Q: What does PBE give for a sheet of SbNbSe₄ (+0.75% biaxial strain in its plane)?
A: The ⟨dNN⟩ is 2.642 angstrom, the thickness d from the bottommost to the topmost atom is 3.110 angstrom, the smallest first-neighbour distance of niobium is 2.588 angstrom and the distance from niobium to the furthest atom in its first coordination sphere is 2.645 angstrom.

Q: What does PBE give for Ti3CoPd2Ge3 (Amm2) (+1.5% shear strain between [010] and [001])?
A: The ⟨dNN⟩ is 2.494 angstrom, the smallest first-neighbour distance of titanium is 2.635 angstrom and the distance from titanium to the furthest atom in its first coordination sphere is 3.085 angstrom.

Q: What does PBE give for Mo₃Os (No. 223) (on the lattice of Nb3Os)?
A: The ⟨dNN⟩ is 2.653 angstrom and the mean bond length between the Mo site and its 14 nearest neighbours is 2.995 angstrom.

Q: What does PBEsol give for Cd₄SiS₆ (No. 9) (+1.5% shear strain between [010] and [001])?
A: The ⟨dNN⟩ is 2.339 angstrom, the smallest first-neighbour distance of silicon is 2.113 angstrom and the distance from silicon to the furthest atom in its first coordination sphere is 2.142 angstrom.

Task: estimate the r2SCAN result for Ni₃B (No. 62) (+2.4% uniaxial strain along [010], other dimensions held).
Answer: ⟨dNN⟩ 2.014 angstrom, smallest first-neighbour distance of boron 2.012 angstrom and distance from boron to the furthest atom in its first coordination sphere 2.334 angstrom

Task: estimate the PBEsol result for a sheet of ZnGa₂Se₄.
Answer: ⟨dNN⟩ 2.410 angstrom, thickness d from the bottommost to the topmost atom 9.517 angstrom, unit-cell edge length a 3.843 angstrom and first-shell ⟨d⟩ at the Se site 2.502 angstrom

Task: estimate the PBEsol result for a sheet of TiS₂.
Answer: ⟨dNN⟩ 2.402 angstrom, thickness d from the bottommost to the topmost atom 2.850 angstrom, unit-cell edge length a 3.350 angstrom and mean bond length between the S site and its 3 nearest neighbours 2.402 angstrom

Task: estimate the r2SCAN result for a sheet of WSe2 (on the lattice of WS2).
Answer: ⟨dNN⟩ 2.510 angstrom, thickness d from the bottommost to the topmost atom 3.421 angstrom and mean bond length between the Se site and its 3 nearest neighbours 2.510 angstrom

Q: What does r2SCAN give for ordered Hf₀.₂₅Ti₀.₇₅N (No. 12) (-3% biaxial strain in the (100) plane, other dimensions held)?
A: The ⟨dNN⟩ is 2.081 angstrom, the smallest first-neighbour distance of nitrogen is 2.056 angstrom and the distance from nitrogen to the furthest atom in its first coordination sphere is 2.158 angstrom.

Task: estimate the PBEsol result for TaNi₃ (No. 139) (on the lattice of TaPd3).
Answer: ⟨dNN⟩ 2.739 angstrom and mean bond length between the Ni site and its 12 nearest neighbours 2.764 angstrom

Task: estimate the PBE result for In (No. 191) (remark: doubtful).
Answer: ⟨dNN⟩ 3.163 angstrom, unit-cell edge length a 5.554 angstrom and first-shell ⟨d⟩ at the In site 3.445 angstrom

Q: What does PBE give for ordered In₀.₅Ga₁.₅O₃ (No. 8) (+2.4% uniaxial strain along [001], other dimensions held)?
A: The ⟨dNN⟩ is 1.924 angstrom, the smallest first-neighbour distance of oxygen is 1.859 angstrom and the distance from oxygen to the furthest atom in its first coordination sphere is 2.239 angstrom.

Q: What does r2SCAN give for V₃MoO₆ (No. 146) (on the lattice of Nb3MoO6) (remark: doubtful)?
A: The ⟨dNN⟩ is 2.034 angstrom and the mean bond length between the V site and its 6 nearest neighbours is 2.096 angstrom.

Task: estimate the PBEsol result for ordered KCl₀.₅Br₀.₅ (No. 12) (+2.25% shear strain between [100] and [010]).
Answer: ⟨dNN⟩ 3.146 angstrom, smallest first-neighbour distance of potassium 3.107 angstrom and distance from potassium to the furthest atom in its first coordination sphere 3.290 angstrom

Q: What does PBE+D3(BJ) give for VWN₂Se₂ (No. 99) (on the lattice of SnWN2Se2)?
A: The ⟨dNN⟩ is 2.067 angstrom and the mean bond length between the V site and its 4 nearest neighbours is 1.994 angstrom.

Q: What does r²SCAN+D3(BJ) give for CdSn₅O₆ (No. 99) (on the lattice of MgSn5O6)?
A: The ⟨dNN⟩ is 2.203 angstrom and the mean bond length between the Cd site and its 4 nearest neighbours is 2.200 angstrom.

Q: What does PBE give for a sheet of GeSb₂Te₄ (+4% uniaxial strain along a shortest lattice vector)?
A: The ⟨dNN⟩ is 2.974 angstrom, the thickness d from the bottommost to the topmost atom is 10.99 angstrom, the smallest first-neighbour distance of germanium is 2.814 angstrom, the distance from germanium to the furthest atom in its first coordination sphere is 2.873 angstrom and the in-plane lateral strain is -0.996 %.

Q: What does PBEsol give for Fe₃Co₂Pt (No. 123) (-2.25% biaxial strain in the (001) plane, other dimensions held)?
A: The ⟨dNN⟩ is 2.454 angstrom, the smallest first-neighbour distance of cobalt is 2.386 angstrom and the distance from cobalt to the furthest atom in its first coordination sphere is 2.604 angstrom.

Q: What does LDA give for NiPdGeSi (No. 6) (on the lattice of PtPdGeSi)?
A: The ⟨dNN⟩ is 2.393 angstrom and the mean bond length between the Ni site and its 10 nearest neighbours is 2.629 angstrom.

Task: estimate the PBEsol result for cubic Na₃SbSe₄ (+2% biaxial strain in the (001) plane, other dimensions held).
Answer: ⟨dNN⟩ 2.721 angstrom, smallest first-neighbour distance of antimony 2.503 angstrom and distance from antimony to the furthest atom in its first coordination sphere 2.503 angstrom

Q: What does PBE give for ordered Sn₀.₅Si₀.₅C (No. 156) (+2.4% biaxial strain in the (0001) plane, other dimensions held)?
A: The ⟨dNN⟩ is 2.015 angstrom, the smallest first-neighbour distance of silicon is 1.877 angstrom and the distance from silicon to the furthest atom in its first coordination sphere is 2.068 angstrom.

Q: What does LDA give for MnFe2 (P-3m1) (-4.5% biaxial strain in the (0001) plane, other dimensions held)?
A: The ⟨dNN⟩ is 2.293 angstrom, the smallest first-neighbour distance of manganese is 2.293 angstrom and the distance from manganese to the furthest atom in its first coordination sphere is 2.366 angstrom.

Task: estimate the PBEsol result for InGa2Al3As6 (Cm) (on the lattice of InGa2Al3P6).
Answer: ⟨dNN⟩ 2.374 angstrom and mean bond length between the As site and its 4 nearest neighbours 2.395 angstrom

Q: What does PBE give for ordered Ge₀.₅SiSn₀.₅C (No. 8) (+1.5% biaxial strain in the (100) plane, other dimensions held)?
A: The ⟨dNN⟩ is 2.051 angstrom, the smallest first-neighbour distance of silicon is 1.915 angstrom and the distance from silicon to the furthest atom in its first coordination sphere is 2.058 angstrom.